First-principles data

formula & space group & case & method & remark & result & measured \\
\hline
ZnCdSe2 & P-4m2 & - & PW91 & - & lowest optical phonon at the zone centre (negative if imaginary) 51.59 cm⁻¹ & - \\
SiSe2 & Ibam & +1.5% biaxial strain in the (100) plane & LDA & - & calculated band gap 1.33 eV & unstrained SiSe2 (phase not stated): band gap = 2.4 eV \\
MnCd2O4 & Fmmm & at 2.5 GPa & r²SCAN & - & largest spin moment on one atom 2.688 μB & - \\
TiSiC2 & P3m1 & on the lattice of ZrSiC2 & revTPSS & - & calculated smallest direct gap 0.876 eV & - \\
antifluorite Li2S & - & - & HSE06@PBE & - & calculated band gap 4.31 eV & - \\
TiZrPb2O6 & Pmm2 & +0.5% biaxial strain in the (010) plane & GGA-PBEsol & - & volume 13.7 Å³/atom & - \\
HfSi4C5 & P3m1 & - & GGA-PBEsol & - & volume 11.3 Å³/atom & - \\
PbNbO3 & Pm-3m & - & TPSS & - & energy of formation -2.05 eV/atom & - \\
ZrSnSSe3 & P3m1 & +1% biaxial strain in the (0001) plane & CHGNet 0.3.0+D3(BJ) (machine-learned potential) & - & energy relative to the unstrained cell 0.763 meV/atom; mean in-plane stress, positive in tension 0.536 GPa & - \\
fluorite-type SrCl2 & - & +2% biaxial strain in the (001) plane & GGA-PBEsol & - & lowest optical phonon at the zone centre (negative if imaginary) 129.1 cm⁻¹; mean electronic relative permittivity 2.973; long-wavelength refractive index (mean over directions) 1.724; birefringence (extraordinary less ordinary index) -0.005 & unstrained SrCl2 (Fm-3m): electronic permittivity = 2.86 (single crystal, 300 K, from classical oscillator fit to measured reflectivity, far-infrared reflectivity), refractive index = 1.65 (at 589 nm) \\
MoS2 & - & sheet, -1.2% biaxial strain in its plane & GGA-PBEsol & - & ionization energy 5.91 eV & - \\
NiFe2 & P-3m1 & - & MEAM (force field) & - & energy relative to the I4/mmm structure 53.19 meV/atom & - \\
rock-salt InN & Fm-3m & on the lattice of ZrN & GGA-PBEsol & - & mean distance to the nearest neighbour 2.277 Å; mean distance from the In site to its 6 nearest neighbours 2.277 Å & - \\
GeSi9 & R3m & - & r²SCAN & doubtful: it includes the strain energy of another functional's geometry & energy of formation 0.01 eV/atom & - \\
Co3NiSi4 & R3 & +0.75% biaxial strain in the (0001) plane & GFN1-xTB (tight binding) & - & volume 11.8 Å³/atom & - \\
PdPtSi2 & Pmc21 & +2% uniaxial strain along [001] & revTPSS & - & density of states within about 0.2 eV of the Fermi level 0.249 states/eV per atom & - \\